TiO$_2$ (space group Pnma) / DFT-r2SCAN / C44: 53.6 GPa / C55: 25.5 GPa / C66: 24.2 GPa
YScCo2Al (space group Imm2) / DFT-r2SCAN / ΔE$_f$: -0.30 eV/atom
Zn$_4$Th (space group I4/mmm) / DFT-r2SCAN / lightness (L*): 81 / a* (CIELAB colour): -1 / color parameter b*: -6 / CIELAB chroma C*: 6
PtRuCaSi$_2$ (space group I-4m2) / DFT-r2SCAN / density of states at the Fermi level with spin-orbit coupling: 0.28 per eV per atom / cohesive energy per atom with spin-orbit coupling (SOC): 5.47 eV/atom
Zr$_2$MgSc$_8$ (space group C2/m) / DFT-r2SCAN / log-log slope of magnetic moment versus volume: 1.70 / B: 56.9 GPa
Al$_2$Zn$_3$Ca$_3$ (space group Pnma) / DFT-r2SCAN / plasma frequency: 2.40 eV / root mean square (RMS) electron velocity on the Fermi surface: 2.95 ×10⁵ m/s / product of resistivity and mean free path: 27.4 ×10⁻¹⁶ Ω m² / ω$_p$,min: 2.40 eV / maximum plasma energy ħω_p: 2.41 eV / ρ$_{0λ}$ along the best axis: 26.4 ×10⁻¹⁶ Ω m²
Zn$_2$CuLa$_3$ (space group Cmmm) / DFT-r2SCAN / average volume of lanthanum atoms by Bader partitioning: 25.1 Å3 / average volume of copper atoms by Bader partitioning: 25.7 Å3 / average volume of zinc atoms by Bader partitioning: 26.4 Å3
C$_{14}$H$_{15}$BrClN$_3$O$_3$ (space group P-1) / r²SCAN+rVV10 / Bader partial charge averaged over C sites: 0.39 e / Bader partial charge averaged over H sites: 0.09 e / Bader partial charge averaged over O sites: -1.23 e / Bader partial charge averaged over N sites: -0.98 e / Bader partial charge averaged over Br sites: -0.04 e / Bader partial charge averaged over Cl sites: -0.21 e